Relaxed structures from a DFT study of one F atom on free-standing monolayer h-BN with a four-atom hole (one N and its three neighbours)

They can include metastable forms, forms that only their symmetry keeps from distorting, and reference structures, such as a clean host or a free molecule. Many lattices were held, and may come from another functional. Learned potentials proposed many of the starting structures, and made any amorphous part.

A sheet (33 B, 1 F and 35 N atoms, net moment 1 μB), relaxed in r2SCAN+rVV10:
69
Lattice="14.9898 0 0 -7.4949 12.9816 0 0 0 14" pbc="T T F"
N 6.244 2.133 6.332
N 8.743 2.153 6.338
B 7.495 2.868 6.325
B 9.979 2.893 6.346
N 7.506 4.32 6.319
N 10.001 4.332 6.341
B 6.257 5.041 6.347
B 8.758 5.056 6.328
N 8.769 6.506 6.336
N 10.064 0.013 6.419
N 12.681 0.256 6.436
B 3.579 0.723 6.431
B 6.199 0.689 6.381
B 8.77 0.71 6.389
B 11.314 0.768 6.404
N 13.613 1.87 6.437
N 3.764 2.141 6.395
N 11.21 2.181 6.37
B 12.486 2.798 6.405
B 5.008 2.862 6.359
N 5.008 4.308 6.366
N 12.515 4.258 6.421
B 3.755 5.019 6.419
B 11.264 5.03 6.392
N -3.735 6.495 6.424
N 3.775 6.474 6.442
N 6.268 6.489 6.368
B 5.025 7.219 6.42
B 7.52 7.212 6.362
B 9.997 7.267 6.386
N 7.522 8.65 6.399
N -5.029 8.763 6.437
B 8.658 9.519 6.435
N -2.609 12.954 6.432
N 0.002 12.967 6.42
N 2.05 0.457 6.48
N 1.399 1.895 6.516
B 0.016 2.46 6.491
B 2.519 2.821 6.455
N 0.017 4.069 6.495
N 2.506 4.263 6.454
B -1.196 4.909 6.477
B 1.238 4.923 6.491
N -1.201 6.395 6.507
N 1.272 6.414 6.507
B -2.452 7.155 6.503
B 0.037 7.155 6.525
B 2.529 7.194 6.489
N 0.055 8.622 6.543
N 2.575 8.672 6.507
N 5.055 8.678 6.455
B 1.316 9.371 6.524
B 3.85 9.447 6.49
B 6.31 9.388 6.457
N 1.355 10.823 6.506
N 6.553 10.822 6.517
N 3.978 10.931 6.495
N 8.124 10.976 6.482
B 0.072 11.526 6.5
B 2.645 11.562 6.475
B 5.372 11.736 6.491
N -2.456 8.609 6.573
B -1.201 9.347 6.576
B -3.724 9.353 6.622
N -1.19 10.803 6.57
B -2.468 11.53 6.618
B -6.466 12.387 6.858
N -3.578 10.72 6.959
F -7.389 12.92 7.681

A sheet (33 B, 1 F and 35 N atoms, net moment 1 μB), relaxed in r2SCAN+rVV10:
69
Lattice="14.9898 0 0 -7.4949 12.9816 0 0 0 14" pbc="T T F"
N 8.752 6.446 5.989
B 7.498 7.149 6.004
B 9.987 7.189 6.026
N 7.48 8.559 5.973
N 9.944 8.643 6.043
B 8.655 9.331 6.019
N 2.028 0.694 6.132
N 7.498 4.306 6.13
N 10.004 4.3 6.104
B 8.754 5.015 6.069
B 11.264 5.006 6.114
N 6.243 6.479 6.104
N 11.248 6.46 6.093
B 3.578 0.883 6.246
N 13.662 1.918 6.231
N 1.447 1.981 6.197
N 8.739 2.143 6.218
N 11.229 2.162 6.208
B 0.036 2.539 6.212
B 12.502 2.798 6.197
B 7.493 2.864 6.202
B 9.986 2.866 6.175
B 2.551 2.952 6.249
N 0.016 4.129 6.224
N 12.52 4.256 6.163
N 5.008 4.365 6.232
B -1.212 4.95 6.201
B 1.224 5.002 6.248
B 3.76 5.092 6.243
B 6.257 5.051 6.154
N -1.237 6.438 6.221
N 3.758 6.532 6.239
B -2.499 7.19 6.182
B 5.018 7.244 6.187
N -2.545 8.657 6.246
N 5.049 8.698 6.232
B -3.831 9.386 6.24
B 6.333 9.367 6.188
N 8.365 10.745 6.188
N 4.804 0.035 6.313
N 7.443 0.003 6.325
N 10.047 0.013 6.308
N 12.688 0.209 6.282
B 6.15 0.715 6.301
B 8.742 0.705 6.287
B 11.32 0.747 6.268
N 6.234 2.159 6.256
N 3.789 2.273 6.276
B 5.032 2.938 6.261
N 2.504 4.363 6.255
N 1.239 6.48 6.27
B -0.01 7.213 6.272
B 2.503 7.248 6.276
N -0.016 8.676 6.316
N 2.538 8.715 6.31
B -1.298 9.395 6.324
B 1.259 9.406 6.332
B 3.836 9.463 6.301
N 3.966 10.933 6.331
B 2.609 11.565 6.336
B 5.43 11.716 6.319
N -1.354 10.849 6.374
N 6.635 10.785 6.357
N 1.281 10.852 6.35
B -0.04 11.544 6.353
B -2.693 11.558 6.4
N -3.986 10.826 6.456
B -5.423 11.344 6.842
F -5.491 11.967 8.027
